Task: estimate the r2SCAN result for fluorite-type CoSi2 in Fm-3m (+2% biaxial strain in the (110) plane).
Answer: electron-phonon resistivity at 300 K 10.3 uOhm cm
Experiment gives unstrained CoSi2 (fluorite, Fm-3m) a resistivity of 15 μΩ cm (298 K, approximate).

Q: What does r2SCAN give for Sc3CoNi2 in P4/mmm (remark: doubtful)?
A: The formation energy is -0.44 eV/atom.

Task: estimate the PBEsol result for Mn2Bi in #129 (remark: not the ground state; doubtful: two programs disagree under PBEsol).
Answer: magnetic moment 1.66 Bohr magnetons per atom

Q: What does MACE-MPA-0 (machine-learned potential) give for PdCuAl2 in #123?
A: The formation energy is -0.54 eV/atom.

Task: estimate the PET-OMat-S (machine-learned potential) result for Ca2MgNAs in #123.
Answer: elastic stiffness coefficient c44 58.91 GPa, ν_VRH 0.184, longitudinal acoustic velocity (polycrystalline average) 6.442 km s⁻¹, vt (polycrystal) 4.007 km s⁻¹ and elastic Debye temperature θD 488.3 K

Q: What does r2SCAN give for Cr2NiPt5 in #139?
A: The atomic volume is 14.3 Å³/atom.

Q: What does PBEsol give for TiAuIn2 in #123 (-2.4% uniaxial strain along [001])?
A: The density of states within about 0.2 eV of the Fermi energy is 0.523 states/eV per atom, the average vF is 4.352 10⁵ m/s, the strain energy is 3.461 meV per atom and the longitudinal stress in uniaxial tension (+) or compression (−) is -2.440 GPa.

Task: estimate the r²SCANh result for SrTiF5 in C2/c (at 4.5 GPa).
Answer: maximum spin magnetic moment on a single atom 0.751 μ_B